DFT results

r2SCAN meta-GGA predicts that a (201) slab of cubic Sr$_{8}$Al$_{7}$ (P2$_{1}$3) has a surface energy of 0.62 J/m².